We ran SevenNet-l3i5 (machine-learned potential) on trigonal Ba2 O9 Sr1 Ti3 in P3m1, trigonal and found that its average volume per atom is 13.1 Å³/atom.
When YAlO3 in R-3c is calculated with DFT-PBEsol (remark: doubtful), the static dielectric constant ε$_0$ is 56.5. In experiments on YAlO3 (Pnma), the static permittivity is 16 (300 K, at 10 GHz).